pyrite-type RhTe2(110) surface was studied in DFT (PBEsol), where its work function Φ equals 4.75 eV. Al7 Sr8(201) surface [No. 198] was studied in DFT (r2SCAN), where its work function Φ equals 2.66 eV. Ni27 Si26 Zn1(211) surface [No. 221] (no spin) was studied in DFT (r2SCAN), where its work function Φ equals 4.90 eV. Within DFT (r2SCAN), Ge1 Rh1 Sc1(101) surface [No. 62] is found to have a work function Φ of 3.49 eV.